We ran LDA on a neutral O interstitial in ZrTiN2 [R-3m] (28-atom cell, from the pure elements) (remark: doubtful: it includes the strain energy of another functional's geometry) and found that its energy of formation is -0.69 eV.
When a neutral vacant niobium site (VNb) in hexagonal NbWS4 [P-6m2, #187] (24-atom cell, from the pure elements) is calculated with GGA-PBE (remark: doubtful: it includes the strain energy of another functional's geometry), the energy of formation is 5.35 eV.
We ran PBE+D4 on a neutral lithium antisite on the beryllium site (LiBe) in cubic Be2Li [Fd-3m, #227] (48-atom cell, Be-rich) (remark: doubtful: it includes the strain energy of another functional's geometry) and found that its energy of formation is 0.39 eV.
We ran GGA-PBE on a neutral Se-on-S antisite (site 5 of 7) in W4S7Se [Pm] (24-atom cell, from the pure elements) (remark: doubtful: it includes the strain energy of another functional's geometry) and found that its energy of formation is 0.70 eV.
When a neutral vacant germanium site (VGe) (site 8 of 9) in monoclinic ordered Sn0.25Ge0.75 [Cm, #8] (24-atom cell, Sn-rich) is calculated with GGA-PBEsol, the energy of formation is 2.02 eV.
We ran PBE+D3(BJ) on a neutral S vacancy in W2SSe3 [P-1] (24-atom cell, from the pure elements) and found that its energy of formation is 3.68 eV.
When a neutral tin antisite on the germanium site (SnGe) (site 6 of 6) in trigonal SnSi5Ge6 [P3m1, #156] (36-atom cell, from the pure elements) is calculated with GGA-PBEsol (remark: doubtful: it includes the strain energy of another functional's geometry), the energy of formation is 0.25 eV.
We ran SevenNet-l3i5 (machine-learned potential) on neutral oxygen at an interstitial site (O_i) in tetragonal Pb2F2ClBr [P4mm, #99] (24-atom cell, from the pure elements) and found that its energy of formation is 1.03 eV.
We ran rev-vdW-DF2 on a neutral vacant antimony site (VSb) in trigonal Ge2SbGaTe5 [P3m1, #156] (36-atom cell, from the pure elements) and found that its energy of formation is 1.00 eV.
We ran PW91 on a neutral Cu interstitial in CdO [Fm-3m] (32-atom cell, Cd-rich) (remark: doubtful: it includes the strain energy of another functional's geometry) and found that its energy of formation is 2.39 eV.
When a neutral vacant indium site (VIn) in rhombohedral YSc2InN4 [R-3m, #166] (32-atom cell, from the pure elements) is calculated with PET-OMat-S (machine-learned potential), the energy of formation is 4.52 eV.
When a neutral sulfur antisite on the molybdenum site (SMo) in trigonal NbMoS4 [P-3m1, #164] (36-atom cell, from the pure elements) is calculated with r²SCAN (remark: doubtful: it includes the strain energy of another functional's geometry), the energy of formation is 6.67 eV.
When a neutral Y-on-Mg antisite in MgY2Te4 [P-6m2] (28-atom cell, from the pure elements) is calculated with GGA-PBEsol (remark: doubtful: it includes the strain energy of another functional's geometry), the energy of formation is -0.66 eV.
We ran GGA-PBE on a neutral vacant oxygen site (VO) (site 6 of 6) in triclinic SnSiGeO6 [P1, #1] (27-atom cell, from the pure elements) and found that its energy of formation is 3.46 eV.
We ran PET-MAD-S 1.6 (machine-learned potential) on a neutral native thallium interstitial (Tl_i) in rhombohedral thallium arsenic selenide [R3m, #160] (28-atom cell, from the pure elements) and found that its energy of formation is 0.39 eV.
When a neutral vacant tantalum site (VTa) in orthorhombic TaRe [Cmmm, #65] (32-atom cell, Re-rich) is calculated with LDA, the energy of formation is 3.06 eV.
When a neutral vacant niobium site (VNb) in trigonal niobium disilicide [P3212, #153] (27-atom cell, Nb-rich) is calculated with GGA-PBEsol, the energy of formation is 4.12 eV.
When a neutral gallium antisite on the indium site (GaIn) in rhombohedral InGaAl2O6 [R3, #146] (40-atom cell, from the pure elements) is calculated with PBEsol+D3(BJ) (remark: doubtful: it includes the strain energy of another functional's geometry), the energy of formation is -0.52 eV.
When a neutral magnesium antisite on the zinc site (MgZn) in trigonal ordered Mg0.5Zn0.5O [P3m1, #156] (36-atom cell, from the pure elements) is calculated with GGA-PBE, the energy of formation is -2.44 eV.
When a neutral O vacancy (site 4 of 4) in Re3MoO12 [P4/mmm] (32-atom cell, from the pure elements) is calculated with LDA (remark: doubtful: it includes the strain energy of another functional's geometry), the energy of formation is 4.16 eV.
We ran GGA-PBE on a neutral vacant carbon site (VC) (site 4 of 5) in monoclinic Ta2Nb2TiC5 [Cm, #8] (30-atom cell, from the pure elements) and found that its energy of formation is 0.24 eV.
When a neutral Hg-on-Se antisite in zinc-blende HgSe [F-43m] (32-atom cell, Hg-rich) is calculated with LDA (remark: doubtful: it includes the strain energy of another functional's geometry), the energy of formation is 1.46 eV.
We ran GGA-PBE on a neutral vacant sulfur site (VS) in a sheet of MoSTe (under +1% of biaxial strain in its plane, 36-atom cell, from the pure elements) and found that its energy of formation is 3.10 eV.
When a neutral Sn vacancy (site 4 of 4) in SiSn [P1] (32-atom cell, Si-rich) is calculated with PET-MAD-S 1.6 (machine-learned potential), the energy of formation is 1.37 eV.
We ran r²SCAN on a neutral sulfur antisite on the selenium site (SSe) in monoclinic CuGaSSe [Cc, #9] (under +0.75% of biaxial strain in the (001) plane ({001} on the underlying tetragonal axes), 32-atom cell, from the pure elements) and found that its energy of formation is -0.23 eV.
We ran rVV10 on a neutral native tellurium interstitial (Te_i) in triclinic MnBi2Se2Te2 [P1, #1] (28-atom cell, from the pure elements) and found that its energy of formation is 1.78 eV.
We ran r²SCAN on a neutral vacant phosphorus site (VP) (site 2 of 6) in triclinic ruthenium tetraphosphide (30-atom cell, P-rich) (remark: doubtful: it includes the strain energy of another functional's geometry) and found that its energy of formation is 3.06 eV.
We ran rev-vdW-DF2 on a neutral selenium antisite on the sulfur site (SeS) (site 2 of 3) in trigonal ordered WS1.5Se0.5 [P3m1, #156] (24-atom cell, from the pure elements) (remark: doubtful: it includes the strain energy of another functional's geometry) and found that its energy of formation is 0.81 eV.
We ran LDA on a neutral S-on-Mo antisite (next to 3 S and 3 Se) in Mo2SSe3 [P3m1] (24-atom cell, from the pure elements) (remark: doubtful: it includes the strain energy of another functional's geometry) and found that its energy of formation is 5.28 eV.
When a neutral vacant lanthanum site (VLa) in tetragonal LaCuGa3 [I4mm, #107] (25-atom cell, from the pure elements) is calculated with GGA-PBEsol, the energy of formation is 4.28 eV.
We ran PET-MAD-S 1.6 (machine-learned potential) on a neutral native barium interstitial (Ba_i) in monoclinic BaPd2As2 [P2/m, #10] (30-atom cell, from the pure elements) and found that its energy of formation is 1.27 eV.
We ran SevenNet-0 (machine-learned potential) on a neutral Ga vacancy in CuAu-ordered InGaSb2 [P-4m2] (32-atom cell, from the pure elements) and found that its energy of formation is 1.09 eV.